Computed values

Q: What does ωB97M-V//r2SCAN+rVV10 give for the reaction O-[C4H12NSi]* + HfCp2Me2 → O-Hf(C5H5)2Me* + [C4H12NSi]Me (HfCp2Me2 = bis(cyclopentadienyl)dimethylhafnium) at a full inhibitor layer of bis(dimethylamino)dimethylsilane (bound by SiMe2(NMe2)2 + H* → SiC4H12N* + C2H7N; 2.1 per nm²) on amorphous SiO2 with 4.1×10¹⁴ OH/cm² (simulation cell cross-section 1.45 nm²) (remark: not checked against measurements; a higher saddle may lie on the way; from a constrained structure, not a true saddle; one patch of a glass that a learned potential made; the slab has a lower form)?
A: The transition-state energy (relative to the separated reactants) is 1.77 eV and the activation barrier (from the adsorbed state) is 2.74 eV.

Q: What does LAK give for F on C's site in a stack of monoclinic HfO2(001) between Ti3AlC(001) electrodes (within the electrode, d = 2.1 Å from interface 1, site with 6 Ti bonds, 7.5×10¹³ cm^-2) (remark: one site in one model)?
A: The Bader charge of the F atom is -0.91 e.

Task: estimate the r2SCAN+rVV10 result for wz-GaN with a cation-site In concentration of 41.7% (stress-free, Ga28In20N48 SQS supercell, one configuration, monodomain) (remark: not checked against measurements).
Answer: piezoelectric constant e33 1.02 C/m², piezoelectric constant e31 -0.52 C/m², piezoelectric constant e15 -0.38 C/m² and piezoelectric constant e31,f of a clamped film -0.85 C/m²

Q: What does PBEsol ΔSCF on r2SCAN+rVV10 geometries give for a Co atom (in C5H5Co; bonded to 5 C, and to 4 Mo of the surface) of the adsorbed product of the step Co(C5H5)(CO)* → Co(C5H5)* + CO* (earlier: CoCp(CO)2 dissociates at its bond to CO) on adsorbate-free Mo (110) facet (θ = 0.89 nm⁻²) (remark: not checked against measurements; the product may have lower forms; less sure for a transition metal in a compound)?
A: The core-level Co 2p3/2 binding-energy shift (relative to Co bonded to 7 C in gaseous CoCp(CO)2, after adding the adsorbate-free surface's work function) is -3.03 eV.

Q: What does PBE0-D3(BJ)//ωB97X-D3(BJ) give for the gas-phase dissociative ionization e⁻ + GeCl3(OSiMe3) → GeCl3 + OSiMe3⁺ (rearranged) + 2 e⁻ (remark: not checked against measurements)?
A: The thermochemical threshold energy at 0 K is 10.27 eV.

Q: What does harmonic transition-state theory on r2SCAN+rVV10//rev-vdW-DF2 give for the reaction WOF4* + Si* → WOF3* + SiF* on W(110) (remark: the same calculation in rev-vdW-DF2 missed its lab check on barriers)?
A: The log10 of the forward rate constant in s⁻¹ (200 °C, per site at unit coverages) is 7.8, the log10 of the forward rate constant in s⁻¹ (300 °C, per site at unit coverages) is 8.7, the log10 of the forward rate constant in s⁻¹ (400 °C, per site at unit coverages) is 9.3 and the log10 of the backward rate constant in s⁻¹ (300 °C, per site at unit coverages) is -1.2.

Q: What does ωB97M-V/SMD//B3LYP-D4 give for the aqueous cleavage of the Si-Si bond of SiH-Si at a corner of a ten-atom cage cut from silicon and capped with H, as on a (111) face (a cluster model of silicon) by F⁻ (3 additional explicit water molecules, 1 M etchant, associative mechanism) (remark: this method missed its lab check)?
A: The Gibbs energy barrier at 25 °C (largest rise from the reactants or any minimum reached first) is 103.5 kJ/mol, the log10 of the Eyring rate per bond in s⁻¹ (25 °C, 1 mol/L of etchant) is -5.3 and the log10 of the second-order Eyring rate constant per bond in L mol⁻¹ s⁻¹ (25 °C, dilute limit) is -5.3.

Q: What does transition-state theory on optB88-vdW//r2SCAN+rVV10 (no better than guessing on published processes) give for the initial uptake of trimethylaluminium with no inhibitor on TiN(111), with a full layer of O in the places of the next N, and H on one O in three versus amorphous SiO2 with 4.1 OH per nm² (precursor at 10 Pa) (remark: r2SCAN+rVV10 missed its lab check on sticking probabilities; first steps on ideal surfaces, not a film's selectivity; one patch of a glass that a learned potential made; the slab has a lower form; this approach missed its lab check on selectivity)?
A: The log10 of the uptake rate on oxidised TiN over that on SiO2 (150 °C) is 0.0, the log10 of the uptake rate on oxidised TiN over that on SiO2 (250 °C) is 0.0 and the log10 of the uptake rate on oxidised TiN over that on SiO2 (350 °C) is 0.0.

Task: estimate the optB88-vdW//rev-vdW-DF2 result for an adsorbed SiCl layer on the Si-terminated (210) surface of HfSi (lattice constants b < c < a) (cell cross-section 1.07 nm^2) (remark: not checked against measurements; at best metastable in rev-vdW-DF2).
Answer: mean formation energy per adsorbate (1.9 per nm², against SiH4(g), HCl(g) and H2(g)) -1.50 eV and mean formation energy per adsorbate (2.8 per nm², against SiH4(g), HCl(g) and H2(g)) -1.45 eV

Q: What does ωB97M-V//ωB97X-D3(BJ) give for gaseous BrF4⁺ (cation of: bromine tetrafluoride)?
A: The ground-state spin multiplicity is 1.

Q: What does r2SCAN on r2SCAN+rVV10 geometries give for the reaction Si-H + CH3OH → Si-OCH3 + H2 of one molecule with one Si-H bond in amorphous SiCN:H with a hydrogen content of 39 at.% (simulation cell Si36N22C28H54) (averaged over 3 representative bonds) (remark: barely checked against measurements; the glass is a bond-switching model; probably about 0.2 eV too low, to judge by coupled cluster on molecules)?
A: The transition-state energy (relative to the free gas and the empty glass) is 1.73 eV and the activation barrier (from the molecule's lowest state beside the bond) is 1.98 eV.

Q: What does r2SCAN ΔSCF on HSE06 geometries give for an O atom (bonded to 2 Al at 1.77 to 1.78 Å and 1 Ga at 1.91 Å; 1.2 Å into the amorphous Al2O3 from the interface) in a stack of amorphous Al2O3 layer on beta-Ga2O3(-201) (remark: atoms' shifts narrowly missed their lab check; one small model of the interface; the glass has partly ordered; includes this model's interface dipole)?
A: The core-level O 1s binding-energy shift (relative to the mean line inside the β-Ga2O3) is 0.50 eV.